DFT results

wurtzite AgI | r²SCAN0 | second-order elastic constant C33: 39.3 GPa | second-order elastic constant C44: 4.4 GPa | second-order elastic constant C66: 4.7 GPa [measured: C33 = 35.4 GPa (β, single crystal, 298 K, constant electric field), C44 = 3.7 GPa (wurtzite, 298 K), C66 = 3.99 GPa (wurtzite, 298 K)]
cubic NaBrO3 (space group P2_13, cubic) | HSE06+D3 | static ε_r: 5.6 [measured: static permittivity = 5.7 (298 K, constant stress, at 1 kHz)]